Calculated properties

We ran PBEsol+SOC on C18H19F2FeN6O3S2 (space group #9) and found that its computed band gap is 0.20 eV.
We ran rev-vdW-DF2 on SO3 (sulfur trioxide) (space group #14) (-1% uniaxial strain parallel to [001]) and found that its effective mass of electrons is 0.82 m₀.
When UO3 (space group P6/mmm) is calculated with PET-OMat-S (machine-learned potential), the elastic stiffness coefficient c44 is 31.20 GPa and the νH is 0.426.
When the Hf-Co-Al compound HfCo2Al (space group #123) is calculated with AM05+SOC, the D(E) averaged from about 0.4 eV below to about 0.4 eV above EF is 0.715 states/eV per atom and the largest on-site spin moment is 0.001 μB.
We ran HISS on CaLuSSe (space group #99) and found that its computed band gap is 0.00 eV.
We ran DFT-PBEsol on CdMg4Se2Te3 (space group #160) and found that its effective mass of electrons is 0.16 m₀.
When KPb3 (space group R-3m) is calculated with DFT-r2SCAN, the volume per atom is 33.8 Å³ per atom.
When Cr2Cu2SbS6 (space group C2/m) (spins parallel) is calculated with HSEsol, the magnetic moment is 0.45 μB per atom.